First-principles data

tetragonal Pb2KCsCl6 [P4/mmm] was studied in r²SCAN (remark: doubtful: it includes the strain energy of another functional's geometry), where its heat of formation equals -1.71 eV/atom.
Within r²SCAN, rhombohedral CrAl2CoO6 [R3] is found to have a magnetic moment of 0.30 Bohr magnetons per atom.
Within GGA-PBEsol, rhombohedral Ti2Ni2P3F3 [R3] (remark: doubtful: it includes the strain energy of another functional's geometry) is found to have a heat of formation of -1.31 eV/atom.
1T-tin(IV) selenide (-2.25% uniaxial strain parallel to [0001]) was studied in PBE+D3(BJ) (remark: without LO-TO splitting), where its highest-frequency Γ mode without LO–TO splitting equals 238 cm⁻¹.
Within GGA-PBE, cubic BiScLa2O6 [Fm-3m] is found to have a volume of 15.7 Å^3/atom.
MoW3Te8 [Pm] (-3.6% uniaxial strain along [100], other dimensions held) was studied in PBE+D3(BJ), where its average DOS within approximately ±0.4 eV of the Fermi level equals 0.281 states/eV per atom, its strain energy equals 17.68 meV per atom and its longitudinal stress in uniaxial tension (+) or compression (−) equals -6.572 GPa.
Within vdW-DF-cx, orthorhombic PZO [Pnma] is found to have a heat of formation of -2.72 eV/atom.
trigonal BeCdSSe [P3m1] was studied in PET-MAD-S 1.6+D3(BJ) (machine-learned potential), where its elastic stiffness coefficient c44 equals 22.32 GPa, its VRH Poisson's ratio equals 0.326, its polycrystalline longitudinal sound velocity equals 4.565 km s⁻¹, its aggregate shear-wave velocity VS equals 2.317 km s⁻¹ and its elastic Debye temperature θD equals 282.0 K.
HfVS4 [P-6m2] was studied in PBE+D3(BJ), where its magnetic moment equals 0.13 Bohr magnetons per atom.
Within PBE0@PBE, rhombohedral NaLuH2F2 [R3m] is found to have a calculated Eg of 6.39 eV.
ScGaAl2N4 [Pm] (+1.5% biaxial strain in the (010) plane) was studied in GGA-PBEsol (remark: without LO-TO splitting), where its highest-frequency Γ mode without LO–TO splitting equals 700 cm⁻¹.
Within DFT-LDA, orthorhombic ordered Sn0.5Ge0.5Se [Pmc2_1] (biaxial ε∥ = -1.5%, (001) plane) is found to have an electron effective mass m* of 0.19 mₑ.